Calculated properties

formula	symmetry	functional	lowest optical phonon at Γ (negative if imaginary) by r2SCAN+U [cm⁻¹]	highest phonon at Γ without the LO shift by r2SCAN+U [cm⁻¹]	lowest phonon among the waves that double the cell (negative if imaginary) by r2SCAN+U [cm⁻¹]	most imaginary phonon (negative, or 0 if there is none) by r2SCAN+U [cm⁻¹]	top of the phonon spectrum by r2SCAN+U [cm⁻¹]	mean phonon frequency by r2SCAN+U [cm⁻¹]
Li$_3$CoO$_2$(O$_2$)$_2$	R-3m	r2SCAN+U, harmonic	86	1304	46	0	1304	405